At the r²SCAN+U level, monoclinic Li3FeAl2O6 (#12) shows a G of 99 GPa and a Young's modulus of 242 GPa.

According to r²SCAN+rVV10, β-MgSO4 has a G of 52 GPa and a Young's modulus of 128 GPa.

According to DFT-r2SCAN, orthorhombic LaMg2Ni (#63) has a G of 18 GPa and a Young's modulus of 48 GPa.

According to DFT-r2SCAN, monoclinic CaCr2Se4 (#10) has a G of 35 GPa and a Young's modulus of 88 GPa.

According to r²SCAN+rVV10, tetragonal MgCoGe (#129) has a G of 58 GPa and a Young's modulus of 144 GPa.

According to DFT-r2SCAN, trigonal Li2BaTe2 (#164) has a G of 18 GPa and a Young's modulus of 44 GPa.

According to DFT-r2SCAN, monoclinic BaP2 (#14) has a G of 23 GPa and a Young's modulus of 57 GPa.

According to DFT-r2SCAN, tetragonal Mg4ZnO5 (#87) has a G of 120 GPa and a Young's modulus of 293 GPa.

At the DFT-r2SCAN level, γ-LiAlO2 shows a G of 55 GPa and a Young's modulus of 139 GPa.

According to DFT-r2SCAN, Sr2CdTeO6 (C2/m) has a G of 39 GPa and a Young's modulus of 107 GPa.

At the DFT-r2SCAN level, HgAl2S4 (Fd-3m) shows a G of 35 GPa and a Young's modulus of 93 GPa.

At the DFT-r2SCAN level, rhombohedral La2Al17 (#166) shows a G of 30 GPa and a Young's modulus of 81 GPa.